Computed values

[r2SCAN] A-type La2O3, Pt-on-La substitution (Pt_La): nearest-neighbor Pt-O distance (charge state +6) = 1.95 Å, off-center displacement of Pt (charge state +6) = 0.43 Å, nearest-neighbor Pt-O distance (charge state +5) = 1.98 Å, off-center displacement of Pt (charge state +5) = 0.43 Å, nearest-neighbor Pt-O distance (charge state +4) = 1.96 Å, off-center displacement of Pt (charge state +4) = 0.42 Å
[r2SCAN] cubic SrTiO3 (#221), Pt-on-Sr substitution (Pt_Sr) (remark: this charge state isn't settled): nearest-neighbor Pt-O distance (charge state +6) = 1.97 Å, off-center displacement of Pt (charge state +6) = 0.82 Å, nearest-neighbor Pt-O distance (charge state +5) = 1.96 Å, off-center displacement of Pt (charge state +5) = 0.92 Å, nearest-neighbor Pt-O distance (charge state +1) = 2.06 Å, off-center displacement of Pt (charge state +1) = 0.98 Å